## Ru substituting for Al at the Σ7 (321)[-111] symmetric tilt grain boundary in CsCl-type NiAl, 0.92 nm² per solute atom
DFT-PBEsol results
remark: not checked against measurements
Rice-Wang change in the work of separation per solute atom (negative if embrittling) (solute at its most stable site on either fracture surface): 0.35 eV

## Ta segregant at the coincidence interface between Mo(110) and β-Si3N4(0001), 1 solute per 1.05 nm², 15:2 surface unit cell match, twist angle 19.5°, Si3N4 strain 3.6% and 1.5%
DFT-PBEsol results
remark: the same calculation in r2SCAN missed its lab check; an idealized interface, with no sites tried inside the Si3N4; the fracture surfaces are metastable; the parted face has a broken bond, near which the guest sits; includes a transfer of charge that parted faces wouldn't have
Rice-Wang change in the work of separation per solute atom (negative if embrittling) (solute on the Si3N4 fracture surface): -0.45 eV

## In at the Σ5 (310)[001] symmetric tilt grain boundary in fcc Rh, one solute atom per 0.91 nm²
DFT (r2SCAN) results
remark: only its sign was checked against measurements
Rice-Wang change in the work of separation per solute atom (negative if embrittling) (solute left where the cleavage finds it): -0.66 eV
change in the work of separation per area (solute left where the cleavage finds it): -0.12 J/m²

## F at the Cu(111)/TaN(0001) coincidence interface with N-terminated WC-type TaN, 1 solute per 0.66 nm², 4:3 surface unit cell match, twist angle 30°, TaN strain -0.6% and -0.6%
RPBE results
remark: the same calculation in r2SCAN missed its lab check; an idealized interface, with no sites tried inside the TaN; the fracture surfaces are metastable
Rice-Wang change in the work of separation per solute atom (negative if embrittling) (solute on the Cu fracture surface): -1.53 eV

## As substituting for Si at the coincidence interface of B20 CoSi(001) with Ti(0001), one solute atom per 1.15 nm², matched at 6:15 surface cells, rotated by 0°, Ti strained by 3.4% and -0.5%
DFT (r2SCAN) results
remark: this method missed its lab check; an idealized interface, with no sites tried inside the Ti; the partner has distorted; r2SCAN probably overstates its magnetism; a lower structure may exist; a lower, rearranged form isn't counted; may not be fully relaxed; the host has moments that may be an artifact; the interface was relaxed in a higher electronic state; the conductor would break within itself first
Rice-Wang change in the work of separation per solute atom (negative if embrittling) (solute on the CoSi fracture surface): -0.74 eV
change in the work of separation per area (solute on the CoSi fracture surface): -0.10 J/m²

## interstitial H at the metastable form of the coincidence interface of Si-terminated NiSi2(111) with O-terminated α-quartz SiO2(0001), 1 solute per 0.88 nm², 7:4 surface unit cell match, twist angle 19.1°, SiO2 strain 2.4% and 2.4%
RPBE results
remark: the same calculation in r2SCAN missed its lab check; an idealized interface, with no sites tried inside the SiO2; the partner has distorted; the clean interface may be only metastable; may depend strongly on the coverage; the conductor would break within itself first; the fracture surfaces are metastable; the bare oxygen-rich face may have a lower form
Rice-Wang change in the work of separation per solute atom (negative if embrittling) (solute on the NiSi2 fracture surface): -0.46 eV

## In at the Σ13 (431)[-111] symmetric tilt grain boundary in fcc Cu, 0.98 nm² per solute atom
RPBE results
remark: only its sign in r2SCAN was checked against measurements
Rice-Wang change in the work of separation per solute atom (negative if embrittling) (solute left where the cleavage finds it): -0.23 eV

## substitutional Zn on the Ru site at the Σ3 (111)[1-10] symmetric tilt grain boundary of CsCl-type RuAl, 0.62 nm² per solute atom
DFT-PBEsol results
remark: not checked against measurements; a lower, rearranged form isn't counted; the fracture surfaces are metastable
Rice-Wang change in the work of separation per solute atom (negative if embrittling) (solute at its most stable site on either fracture surface): -1.95 eV

## C replacing Si at the coincidence-site interface joining the (001) face of B20 CoSi to the (110) face of body-centred cubic Ta, area per solute 1.15 nm², surface cell ratio 6:15, relative rotation 1°, residual Ta strain 2.7% / -3.2%
RPBE results
remark: the same calculation in r2SCAN missed its lab check; an idealized interface, with no sites tried inside the Ta; a lower structure may exist; a lower, rearranged form isn't counted; the interface was relaxed in a higher electronic state; the host has moments that may be an artifact; the conductor would break within itself first
Rice-Wang change in the work of separation per solute atom (negative if embrittling) (solute on the CoSi fracture surface): 1.34 eV

## Pb at the Cu/TiN coincidence phase boundary with (111) planes facing each other and N-terminated TiN, 1 solute per 0.66 nm², 4:3 surface unit cell match, twist angle 30°, TiN strain -2.4% and -2.4%
DFT-PBEsol results
remark: the same calculation in r2SCAN missed its lab check; an idealized interface, with no sites tried inside the TiN
Rice-Wang change in the work of separation per solute atom (negative if embrittling) (solute on the Cu fracture surface): -2.32 eV

## P substituting for Si at the coincidence interface of tetragonal MoSi2(110) with Ta-terminated WC-type TaN(0001), 1 solute per 0.71 nm², 4:9 surface unit cell match, twist angle 0.1°, TaN strain 2.8% and 2.5%
DFT (r2SCAN) results
remark: this method missed its lab check; an idealized interface, with no sites tried inside the TaN; the host has moments that may be an artifact; the conductor would break within itself first
Rice-Wang change in the work of separation per solute atom (negative if embrittling) (solute on the TaN fracture surface): -1.56 eV
change in the work of separation per area (solute on the TaN fracture surface): -0.35 J/m²

## Mo segregant at the coincidence interface between Ir(111) and β-Si3N4(0001), 1 solute per 1.60 nm², 25:3 surface unit cell match, twist angle 30°, Si3N4 strain 3.2% and 3.2%
DFT (r2SCAN) results
remark: this method missed its lab check; an idealized interface, with no sites tried inside the Si3N4; the fracture surfaces are metastable; includes a transfer of charge that parted faces wouldn't have
Rice-Wang change in the work of separation per solute atom (negative if embrittling) (solute on the Si3N4 fracture surface): 2.67 eV
change in the work of separation per area (solute on the Si3N4 fracture surface): 0.27 J/m²